Computed values

We ran r2SCAN meta-GGA on Si:Mn (Fd-3m, [Mn] = 3.9×10²⁰ cm⁻³, 0.781% of Si sites) (neutral dopants in a periodic supercell, undoped r2SCAN lattice parameters, without SOC) (remark: not checked against measurements) and found that its magnetic moment per dopant is 3 μB, its magnetic moment on Mn is 3.52 μB and its magnetic moment on Mn's neighbors is -0.31 μB.
When InAlP₂:Sn (P-4m2, 12.5% of Al sites, [Sn] = 1.4×10²¹ cm⁻³) (atomically ordered alloy, neutral dopants on a regular lattice, r2SCAN cell of the dopant-free crystal, SOC off) is calculated with HSE06 on r2SCAN geometries (remark: not checked against measurements; unreliable, as the coarse k-mesh may polarize the carriers falsely; its carriers are neither clearly free nor bound), the magnetic moment per dopant is 1 μB, the magnetic moment on Sn is 0.17 μB and the magnetic moment on Sn's neighbors is 0.31 μB.
We ran LAK on r2SCAN+rVV10 geometries on Zr-doped 2H-MoTe₂ (P63/mmc) with 4.17% of Mo sites substituted (5.4×10²⁰ cm⁻³) (bulk vdW solid, neutral dopant array, undoped-host lattice parameters from r2SCAN+rVV10, site point group mm2, SOC off) (remark: not checked against measurements; another form is close in energy, and other methods may prefer it) and found that its magnetic moment per dopant is 2 μB, its magnetic moment on Zr is 0.10 μB and its magnetic moment on Zr's neighbors is -0.11 μB.
When HfS₂ (P-3m1) with 2.08% of the S sites occupied by As (6.2×10²⁰ cm⁻³) (layered bulk, neutral dopants in a periodic supercell, undoped r2SCAN+rVV10 lattice parameters, without SOC) is calculated with LAK on r2SCAN+rVV10 geometries (remark: not checked against measurements), the magnetic moment per dopant is 1 μB, the magnetic moment on As is 0.31 μB and the magnetic moment on As's neighbors is 0.06 μB.